First-principles data

When a neutral C-site vacancy (VC) in CaNa4CS (P-6m2) (28-atom cell) is calculated with GGA-PBEsol (remark: doubtful), the mean density of states in a window of roughly ±0.4 eV centred on E_F is 0.244 states/eV per atom. When Co substituting for Sc in Li5ScN2Te (P4/mmm) (1 in 4) is calculated with DFT-LDA, the mean density of states in a window of roughly ±0.4 eV centred on E_F is 0.178 states/eV per atom, the near-E_F spin polarization is -17.36 %, the net μ_spin per cell is 3.642 Bohr magnetons and the maximum atom-resolved spin moment is 2.034 Bohr magnetons. When a neutral Fe-site vacancy (VFe) (next to 12 Fe) in Fe3Mn (P-6m2) (36-atom cell) is calculated with DFT-LDA, the mean density of states in a window of roughly ±0.4 eV centred on E_F is 1.208 states/eV per atom. We ran GGA-PBEsol on Pt substituting for Ru in TaRu2Al (P4/mmm) (1 in 16) and found that its mean density of states in a window of roughly ±0.4 eV centred on E_F is 0.372 states/eV per atom. When HfVN2 (P-6m2) is calculated with r²SCAN (remark: doubtful: a missing or small moment may come from starting with too little spin, or none), the mean density of states in a window of roughly ±0.4 eV centred on E_F is 0.631 states/eV per atom. We ran r²SCAN on a substitutional Ga impurity at the Si site (GaSi) (6-fold site) in Ir2Si3 (P-3m1) (1 in 18) and found that its mean density of states in a window of roughly ±0.4 eV centred on E_F is 0.181 states/eV per atom. We ran GGA-PBEsol on a substitutional O impurity at the N site (ON) in ordered W0.5Mo0.5N (P63/mmc) (25% O) and found that its mean density of states in a window of roughly ±0.4 eV centred on E_F is 0.460 states/eV per atom. When ordered GaSb0.75As0.25 (P-43m) is calculated with DFT-LDA, the mean density of states in a window of roughly ±0.4 eV centred on E_F is 0.039 states/eV per atom, the Hill shear modulus is 34.46 GPa, the modulus of elasticity (Hill average) is 86.56 GPa, the ΔH_mix relative to GaSb (F-43m) and GaAs (F-43m) is 22.13 meV atom⁻¹, the VRH Poisson's ratio is 0.256 and the H_V (empirical estimate) is 5.204 GPa. We ran r²SCAN on ZrRuV (P-62m) and found that its mean density of states in a window of roughly ±0.4 eV centred on E_F is 0.942 states/eV per atom. We ran DFT-LDA on VZr2HfSe8 (C2/m) and found that its mean density of states in a window of roughly ±0.4 eV centred on E_F is 0.404 states/eV per atom, its near-E_F spin polarization is 57.29 % and its maximum atom-resolved spin moment is 1.199 Bohr magnetons. We ran GGA-PBEsol on Pb substituting for Ti in HfTiN2 (P4/mmm) (1 in 8) and found that its mean density of states in a window of roughly ±0.4 eV centred on E_F is 0.355 states/eV per atom. When a neutral Hf-site vacancy (VHf) (site 1 of 2) in Zr2Hf2C3 (R3m) (28-atom cell) is calculated with GGA-PBE, the mean density of states in a window of roughly ±0.4 eV centred on E_F is 0.518 states/eV per atom. When neutral C at an interstitial site (C_i) in Ti5Se4 (I4/m) (27-atom cell) is calculated with GGA-PBEsol, the mean density of states in a window of roughly ±0.4 eV centred on E_F is 0.679 states/eV per atom. When Bi substituting for Se (site 2 of 3) in Pt3SSe5 (R3) (20% Bi) is calculated with PBE+D3(BJ), the mean density of states in a window of roughly ±0.4 eV centred on E_F is 0.294 states/eV per atom. When a substitutional Ni impurity at the Fe site (NiFe) in FeLiP (P4/nmm) (1 in 8) is calculated with GGA-PBEsol, the mean density of states in a window of roughly ±0.4 eV centred on E_F is 0.381 states/eV per atom. When a neutral H interstitial in Zr2TaC2N (I4/mmm) (30-atom cell) is calculated with GGA-PBEsol, the mean density of states in a window of roughly ±0.4 eV centred on E_F is 0.269 states/eV per atom. We ran r2SCAN+rVV10 on a neutral Se-on-Mo antisite defect (SeMo) in MoTaS2Se2 (P3m1) (24-atom cell) and found that its mean density of states in a window of roughly ±0.4 eV centred on E_F is 0.474 states/eV per atom. When a substitutional Bi impurity at the Nb site (BiNb) (next to 6 N) in Nb2Ta2CN3 (P3m1) (25% Bi) is calculated with vdW-DF, the mean density of states in a window of roughly ±0.4 eV centred on E_F is 0.422 states/eV per atom. We ran GGA-PBE on a neutral Sn-on-Hf antisite defect (SnHf) in Hf2CSn MAX phase (32-atom cell) and found that its mean density of states in a window of roughly ±0.4 eV centred on E_F is 0.324 states/eV per atom. We ran LDA (VWN) on AlAg (P-6m2) and found that its mean density of states in a window of roughly ±0.4 eV centred on E_F is 0.282 states/eV per atom. We ran r²SCAN on NbAs2 (I4/mmm) and found that its mean density of states in a window of roughly ±0.4 eV centred on E_F is 0.456 states/eV per atom. We ran GGA-PBE on hexagonal Laves phase VBe2 (remark: doubtful) and found that its mean density of states in a window of roughly ±0.4 eV centred on E_F is 0.679 states/eV per atom. We ran revPBE on a neutral W-on-Mo antisite defect (WMo) in MoW2TaN4 (P3m1) (32-atom cell) and found that its mean density of states in a window of roughly ±0.4 eV centred on E_F is 0.346 states/eV per atom. When Ge substituting for Si (next to 2 Ni and 4 Pt) in Pt3NiSi4 (Pm) (1 in 16) is calculated with r²SCAN, the mean density of states in a window of roughly ±0.4 eV centred on E_F is 0.265 states/eV per atom.